crystal, space group, system, method, remark, result
TiPd intermetallic, "Pm-3m, #221", at the lattice parameters of HfPd, DFT (PBE), -, density of states within about 0.2 eV of the Fermi level 1.704 states/eV per atom; mean Fermi velocity 3.061 10⁵ m/s; spin polarisation near the Fermi level 28.65 %; largest spin moment on one atom 0.449 μB
MnP-type PtGe, Pnma, "+1.6% biaxial strain in the (001) plane, other dimensions held", DFT-LDA, -, density of states within about 0.2 eV of the Fermi level 0.263 states/eV per atom
TiTaW2, Cmm2, -, DFT (PBE), -, density of states within about 0.2 eV of the Fermi level 1.179 states/eV per atom; mean Fermi velocity 3.446 10⁵ m/s
strontium tin titanium selenide (SrSnTi2Se6), "P4/mmm, #123", under 4.5 GPa pressure, DFT (PBE), doubtful, density of states within about 0.2 eV of the Fermi level 0.343 states/eV per atom
Pd3In2PCl, R3m, -, DFT (PBEsol), -, density of states within about 0.2 eV of the Fermi level 0.352 states/eV per atom
lead germanide (PbGe3), "P-4m2, #115", -, LAK, -, density of states within about 0.2 eV of the Fermi level 0.093 states/eV per atom
potassium tantalum bismuth oxide (K2TaBiO6), "P4/mmm, #123", under 4 GPa pressure, SCAN, doubtful, density of states within about 0.2 eV of the Fermi level 0.078 states/eV per atom
rock-salt ZrC, Fm-3m, +2.4% biaxial strain in the (110) plane, r2SCAN meta-GGA, -, "density of states within about 0.2 eV of the Fermi level 0.134 states/eV per atom; energy relative to the unstrained cell 23.11 meV/atom; mean in-plane stress, positive in tension 11.41 GPa"
FeRuCo2Ni2 intermetallic, "Pm, #6", -1% [010] uniaxial strain, DFT (PBE), -, "density of states within about 0.2 eV of the Fermi level 1.325 states/eV per atom; spin polarisation near the Fermi level -27.58 %; largest spin moment on one atom 2.372 μB; energy relative to the unstrained cell 1.064 meV/atom; uniaxial stress, positive in tension -2.927 GPa"
N2 S1 Se1 Ti1, "I-4m2, #119", -, DFT (PBEsol), -, density of states within about 0.2 eV of the Fermi level 0.605 states/eV per atom
tungsten molybdenum nitride (WMoN2), "Imm2, #44", +0.5% [100] uniaxial strain, r2SCAN meta-GGA, "doubtful: the average over energy may be far from the value at the Fermi level itself, and can even change the other way", density of states within about 0.2 eV of the Fermi level 0.413 states/eV per atom
Nb1 S1 Te1, "P63mc, #186", -, optB88-vdW, -, density of states within about 0.2 eV of the Fermi level 1.119 states/eV per atom
palladium cobalt silicide (PdCo2Si6), "P-3m1, #164", -, DFT (PBE), -, density of states within about 0.2 eV of the Fermi level 0.260 states/eV per atom
tantalum vanadium nitride (TaVN2), "Amm2, #38", "biaxial ε_∥ = +1.6%, (001) plane", DFT (PBEsol), -, density of states within about 0.2 eV of the Fermi level 0.101 states/eV per atom
TiReS4, P-6m2, -, r2SCAN meta-GGA, -, density of states within about 0.2 eV of the Fermi level 0.673 states/eV per atom
Ge1 P1 Ru4, "P4mm, #99", -, DFT (PBEsol), "doubtful: the average over energy may be far from the value at the Fermi level itself, and can even change the other way", density of states within about 0.2 eV of the Fermi level 1.042 states/eV per atom
Fe2Pt2PdNi3 intermetallic, "Pmm2, #25", -1.5% [001] uniaxial strain, DFT (PBEsol), -, "density of states within about 0.2 eV of the Fermi level 0.873 states/eV per atom; spin polarisation near the Fermi level -56.33 %; largest spin moment on one atom 3.045 μB; energy relative to the unstrained cell 1.702 meV/atom; uniaxial stress, positive in tension -2.690 GPa"
Ca3TaCAs2, P-6m2, -, PW91, -, density of states within about 0.2 eV of the Fermi level 0.553 states/eV per atom
niobium phosphide (NbP), "Pnma, #62", at the lattice parameters of WP, DFT (PBEsol), -, density of states within about 0.2 eV of the Fermi level 0.327 states/eV per atom
C1 Ge3 Si2 Sn2, "R3m, #160", -, DFT-LDA, -, density of states within about 0.2 eV of the Fermi level 0.147 states/eV per atom
rocksalt TiN, -, "biaxial ε_∥ = -1%, (001) plane", DFT (PBE), -, density of states within about 0.2 eV of the Fermi level 0.397 states/eV per atom; mean Fermi velocity 7.376 10⁵ m/s
iron platinum boride (Fe3PtB2), "Fmm2, #42", -, DFT (PBEsol), -, density of states within about 0.2 eV of the Fermi level 0.603 states/eV per atom; spin polarisation near the Fermi level -18.97 %; largest spin moment on one atom 2.102 μB
As1 Bi1 Ni2, "P-6m2, #187", "biaxial ε_∥ = -0.75%, (0001) plane", DFT (PBEsol), -, "density of states within about 0.2 eV of the Fermi level 0.585 states/eV per atom; mean Fermi velocity 5.713 10⁵ m/s; energy relative to the unstrained cell 0.626 meV/atom; mean in-plane stress, positive in tension -0.845 GPa"
MoReTe4, R3m, -, rev-vdW-DF2, -, density of states within about 0.2 eV of the Fermi level 0.721 states/eV per atom